First-principles data

| Crystal | Symmetry | Theory | Result | measured |
|---|---|---|---|---|
| tetragonal Co3B | I-4, #82 | r²SCAN | net magnetic moment 1.1 μB per atom | Co3B (Pnma): saturation moment per atom 0.84 μB (printed per 3d atom) |
| antiperovskite SrPt3P | - | r²SCAN | interband ε2 (0.5 eV) 19; interband ε2 (0.75 eV) 31; interband ε2 (1 eV) 29; interband ε2 (1.25 eV) 26; interband ε2 (1.5 eV) 24; interband ε2 (2 eV) 23 | - |